Compound & Symmetry & Case & Method & Remark & Result & lab value \\
\hline
rutile GeO2 & P42/mnm & diffusion of the Si_Ge-v_Ge complex, -4 charge state & r2SCAN & - & migration energy barrier along the [0 0 1] direction 2.72 eV; highest transition-state energy among solute hops 1.82 eV; upper-bound estimate of the three-dimensional migration energy barrier 2.84 eV & - \\
(11-20)-oriented CaPd2Al3 surface & P6/mmm & outermost layer half a layer of Al, subsurface Ca3Pd2Al & r2SCAN & - & vacuum work function 3.75 eV & - \\
sapphire (Al2O3) & - & Hf substituting for Al neighboring an O vacancy defect & HSE06 & - & pairing energy (EF at the VBM, positive = bound) -1.10 eV; pairing energy (EF at midgap, positive = bound) 0.53 eV; pairing energy (neutral defects, positive = bound) 1.85 eV & - \\
columbite-type MgV2O6 & - & Ni substituting for Mg & r2SCAN with HSE06 band edges & further charges may be stable & ZPL position for electron capture by a center of charge +1 2.60 eV; reorganisation energy λ for electron capture by a centre of charge +1 0.59 eV; average phonon energy for electron capture in charge state +1 84 meV; HR factor S, lower limit (e⁻ capture, charge state +1) 7.1; classical ΔEb for nonradiative electron capture at charge +1 1.70 eV; vertical emission energy for radiative electron capture by the +1 state 2.00 eV & - \\
SrV3O7 & Pmmn & (011) surface, ending in 2 O over Sr & r2SCAN+U & - & γ_surf 0.93 J/m2 & - \\
ReTe2 & P-1 & - & HSE06 & - & calculated Eg (monolayer) 1.50 eV & - \\
Mg4P6N12S & I-43m & S vacancy & HSE06 & further charges may be stable & trap level Et − Ev (2+/1+) 2.15 eV; trap depth Ec − Et (2+/1+) 4.20 eV; trap level Et − Ev (1+/0) 2.70 eV; trap depth Ec − Et (1+/0) 3.65 eV; trap level Et − Ev (0/1−) 5.42 eV; trap depth Ec − Et (0/1−) 0.93 eV & - \\
In1.5Sc0.5Si2O7 & C2/m & disordered solid solution & r2SCAN & - & cell volume per atom 11.9 Å^3/atom & - \\
(201)-oriented BiTe2 surface & C2/m & outermost layer Te, subsurface Te and 2 Te & r2SCAN+rVV10 & - & vacuum work function 5.48 eV & - \\
(001)-oriented CaYCuSe2S surface & Cmcm & outermost layer half a layer of CaCuS, subsurface Se, from the bulk band edges & HSE06 & - & ionization potential 5.35 eV & - \\
(10-11)-oriented Zr5Al3C surface & P63/mcm & outermost layer half a layer of ZrAl, subsurface ZrAl and ZrAl and, on the other side, outermost layer half a layer of ZrAl, subsurface Zr & r2SCAN & - & average surface energy of the two slab faces 1.98 J/m2; average tensile surface stress (τ11 + τ22)/2 1.0 N/m & - \\
chalcostibite CuSbS2 & Pnma & Sb on the S site, 4c site (0.12, 0.25, 0.32), most favorable growth conditions for this defect & r2SCAN+rVV10 with HSE06 band edges & further charges may be stable & defect formation energy of the -1 charge state for EF at the valence band edge 1.91 eV & - \\
(001)-oriented stannite Cu2CdSnS4 surface & I-42m & outermost layer half a layer of Cu, subsurface 2 S & r2SCAN & - & outward relaxation of surface Cu atoms relative to the slab center -1.07 Å & - \\
FeGa3 & P42/mnm & Ga vacancy defect, crystallographic site 4c, frac. coords. [0, 0.5, 0] & r2SCAN with HSE06 band edges & - & trap level Et − Ev (3+/2+) 0.39 eV; trap depth Ec − Et (3+/2+) 0.59 eV & - \\
BaScPt & P4/nmm & - & r2SCAN+rVV10 & - & E_f -0.81 eV atom⁻¹ & - \\
monoclinic Ga2O3 & - & Li substituting for Ga neighboring Sn substituting for Ga & r2SCAN & - & pairing energy ((Li_Ga–Sn_Ga)^•• formed from Li_Ga^• + Sn_Ga^•, positive = bound) -0.07 eV; pairing energy ((Li_Ga–Sn_Ga)^• formed from Li_Ga^× + Sn_Ga^•, positive = bound) 0.24 eV; pairing energy ((Li_Ga–Sn_Ga)^× formed from Li_Ga′ + Sn_Ga^•, positive = bound) 0.59 eV; pairing energy ((Li_Ga–Sn_Ga)′ formed from Li_Ga′′ + Sn_Ga^•, positive = bound) 0.97 eV & - \\
Cs2In2(Te4O10)(TeO3)2 & P-1 & (012) surface, ending in O over half a plane of Te, O, O and O, from the bulk band edges & HSE06 & - & EA 2.47 eV & - \\
WMoSe4 & P-6m2 & Se on the Mo site & r2SCAN+rVV10 with HSE06 band edges & further charges may be stable & trap level Et − Ev (0/1−) 0.69 eV; trap depth Ec − Et (0/1−) 0.72 eV; trap level Et − Ev (1−/2−) 1.40 eV; trap depth Ec − Et (1−/2−) 0.02 eV & - \\
FeCoAl & P3m1 & (0001) surface, ending in half a plane of Co over Al & r2SCAN & - & average surface energy of the two slab faces 2.33 J/m2; average tensile surface stress (τ11 + τ22)/2 2.1 N/m & - \\
(100)-oriented BaSrMnWO6 surface & F-43m & outermost layer MnWO4, subsurface O, from the bulk band edges & r2SCAN+U & - & ionization potential 5.09 eV & - \\
V5Sn & Cmmm & single Sn ↔ V site swap, charge: 0 & r2SCAN & - & formation energy of a pair of neighbouring anti-site defects -0.04 eV & - \\
ZrO2 & Pca21 & Ru at an interstitial site & HSE06 & further charges may be stable & trap level Et − Ev (4+/3+) 1.00 eV; trap depth Ec − Et (4+/3+) 4.51 eV; trap level Et − Ev (3+/2+) 1.78 eV; trap depth Ec − Et (3+/2+) 3.73 eV; trap level Et − Ev (2+/0) 3.61 eV; trap depth Ec − Et (2+/0) 1.90 eV & - \\
ScCrO3 & Pnma & (001) surface, ending in 2 O over O, from the bulk band edges & HSE06 & - & EA 2.09 eV & - \\
GdPdP & P63/mmc & - & r2SCAN & - & total magnetic moment per atom 2.36 μ_B/atom & - \\
4H-SiC & - & N substituting for C, 2b site (1/3, 2/3, 0.44) & DD-RSH-CAM & further charges may be stable & trap level Et − Ev (1+/0) 3.31 eV; trap depth Ec − Et (1+/0) 0.05 eV & SiC (4H, P63mc): defect level below the conduction band 124 meV (for N, donor, cubic site, photoluminescence), defect level below the conduction band 0.054 eV (for N, donor, hexagonal site) \\
Ga8SbAs7 & F-43m & C substituting for As, at (x, y, z) = (0.0, 0.25, 0.25), Wyckoff 24g & HSE06 & - & trap level Et − Ev (0/1−) 0.03 eV; trap depth Ec − Et (0/1−) 0.89 eV & - \\
HfZrO4 & Pc & W substituting for Hf neighboring Y substituting for Hf, compositionally ordered alloy & HSE06 & some electrons of W_Hf–Y_Hf(-5) may be the host's own; W_Hf–Y_Hf(-5) may not be converged; some electrons of W_Hf(-4) may be the host's own & pairing energy ((W_Hf–Y_Hf)′′′′′ formed from W_Hf′′′′ + Y_Hf′, positive = bound) -0.30 eV & - \\
rock-salt NaH & - & v_Na migration, -1 charge state & RPA+ on HSE06's orbitals & - & migration barrier for a nearest-neighbor hop of 3.39 Å 0.48 eV & - \\
InGaZnO4 & P2/m & Ga on the Zn site neighboring Li substituting for Zn, compositionally ordered alloy & HSE06 & - & pairing energy ((Ga_Zn–Li_Zn)^• formed from Ga_Zn^• + Li_Zn^×, positive = bound) 0.09 eV; pairing energy ((Ga_Zn–Li_Zn)^× formed from Ga_Zn^• + Li_Zn′, positive = bound) 0.45 eV & - \\
ZnO & - & S migration by the vacancy mechanism, wurtzite, on O's site, paired with a vacancy of O, charge +2 & HSE06 & this method missed its lab check & migration barrier in the (0 0 1) plane 1.62 eV & - \\
arsenopyrite-type RuSbTe & - & Ru vacancy defect, in the growth limit that most favours this defect & r2SCAN with HSE06 band edges & further charges may be stable & defect formation energy of the +2 charge state for EF at the valence band edge 1.72 eV; defect formation energy of the +1 charge state for EF at the valence band edge 1.52 eV; defect formation energy of the 0 charge state for EF at the valence band edge 2.03 eV; defect formation energy of the -1 charge state for EF at the valence band edge 2.66 eV; defect formation energy of the -4 charge state for EF at the valence band edge 5.98 eV & - \\
InGa3O6 & P-1 & Ga vacancy defect, Wyckoff 2i, x = 0.11, y = 0.17, z = 0.71, growth conditions giving the defect its lowest formation energy & r2SCAN with HSE06 band edges & - & defect formation energy of the +3 charge state for EF at the valence band edge 1.78 eV; defect formation energy of the +2 charge state for EF at the valence band edge 2.75 eV; defect formation energy of the +1 charge state for EF at the valence band edge 4.04 eV; defect formation energy of the 0 charge state for EF at the valence band edge 5.73 eV; defect formation energy of the -2 charge state for EF at the valence band edge 9.69 eV; defect formation energy of the -3 charge state for EF at the valence band edge 12.41 eV & - \\